Calculated properties

Task: estimate the HSE result for Be3HgSe4 (P-43m).
Answer: calculated bandgap 2.67 eV

Task: estimate the HSE result for a Te_Cl center in FrCdCl₃ (P6₃/mmc) (1 in 18) (remark: doubtful: it includes the strain energy of another functional's geometry).
Answer: energy of substitution 2.78 eV

Task: estimate the r²SCAN result for ScNb₂Rh₉ (P4/mmm).
Answer: near-Fermi-level density of states (DOS, window half-width ≈ 0.4 eV) 0.750 states/eV per atom

Q: What does mBEEF give for the (010) surface of AcCN2F (P21/m) (12.3 Å film)?
A: The ionization potential (IP) is 4.95 eV.

Task: estimate the PET-MAD-S 1.6 (machine-learned potential) result for the (111) surface of Cs₂BiF₆ (Fm3̄m) (16.1 Å film).
Answer: E_surf 0.12 J/m^2

Task: estimate the r²SCAN result for the (010) surface of RuCoCu2Al5 (Imm2) (18.5 Å film).
Answer: total magnetic moment per atom 0.21 μB per atom

Q: What does PET-OMat-S (machine-learned potential) give for FeCo₃Pd₂ (P3m1)?
A: The mean atomic volume is 12.7 Å^3/atom.

Q: What does GGA-PBEsol give for Ta₃WMo₂ (P4/mmm)?
A: The elastic stiffness coefficient c33 is 397.3 GPa, the elastic stiffness coefficient c44 is 67.15 GPa, the ν_VRH is 0.352, the longitudinal wave speed cL in a polycrystal is 4.824 km/s, the isotropic aggregate VS is 2.303 km/s and the θD^el is 303.6 K.

Q: What does r2SCAN+rVV10 give for the (10-10) surface of YSc3Ni4 (R-3m) (5.1 Å film) (remark: doubtful: it includes the strain energy of another functional's geometry)?
A: The E_surf is 1.67 J/m^2.

Task: estimate the GGA-PBEsol result for a Rh_Co center in CoPdP (P4/nmm) (1 in 8).
Answer: energy of substitution 0.22 eV

Q: What does GGA-PBEsol give for Nb₈MoRh₇ (Fmmm) (close pair)?
A: The near-Fermi-level density of states (DOS, window half-width ≈ 0.4 eV) is 0.907 states/eV per atom.

Task: estimate the r2SCAN+D3(BJ) result for a V_O⁰ center in LaIrSbO₆ (P312) (27-atom cell, from the pure elements).
Answer: defect formation enthalpy ΔHf 3.37 eV

Task: estimate the r2SCAN+rVV10 result for the (110) surface of Zr5NO2 (C2/c) (9.8 Å film).
Answer: calculated bandgap 0.00 eV

Q: What does GGA-PBEsol give for a neutral Zn vacancy (site 3 of 3) in MgAu6Zn5 (C2/m) (24-atom cell, from the pure elements)?
A: The defect formation enthalpy ΔHf is 0.81 eV.

Task: estimate the HSE result for a V_Ge⁰ center (site 1 of 2) in Nb₅SnGe₂ (Fmmm) (32-atom cell).
Answer: near-Fermi-level density of states (DOS, window half-width ≈ 0.4 eV) 0.335 states/eV per atom

Q: What does r2SCAN+D3(BJ) give for a V_S⁰ center (site 1 of 7) in ordered NbMoS₃.₅Se₀.₅ (Pm) (24-atom cell)?
A: The near-Fermi-level density of states (DOS, window half-width ≈ 0.4 eV) is 0.465 states/eV per atom.

Q: What does MACE-MPA-0 (machine-learned potential) give for the (11-20) surface of Co2Ni7 (P-31m) (4.2 Å film)?
A: The E_surf is 2.31 J/m^2.

Task: estimate the r2SCAN+D4 result for the (010) surface of BaAg₅Ga₂ (Immm) (11.3 Å film) (remark: doubtful).
Answer: near-Fermi-level density of states (DOS, window half-width ≈ 0.2 eV) 0.516 states/eV per atom

Q: What does PET-OMat-S (machine-learned potential) give for RbCaVI4Cl2 (C2)?
A: The ΔHf is -1.46 eV per atom.

Task: estimate the LDA result for an O_B center in AlB2-type YB₂ (1 in 16) (remark: doubtful: it includes the strain energy of another functional's geometry).
Answer: energy of substitution -2.60 eV

Q: What does RPA@r2SCAN give for Cu₃SnO₄ (I4mm)?
A: The ΔHf is -0.69 eV per atom.

Q: What does r²SCAN give for Ta3MoN2 (P3m1)?
A: The lattice parameter along the a axis is 3.069 Å and the unit-cell parameter c is 9.626 Å.

Q: What does GGA-PBEsol give for a neutral Sn vacancy (7-fold site) in Zr2Ni3Sn2 (R3m) (28-atom cell, from the pure elements)?
A: The defect formation enthalpy ΔHf is 2.36 eV.

Task: estimate the GGA-PBEsol result for an I_Te center (site 3 of 6) in a sheet of SnSb₃Te₆ (1 in 12) (remark: doubtful).
Answer: near-Fermi-level density of states (DOS, window half-width ≈ 0.4 eV) 0.328 states/eV per atom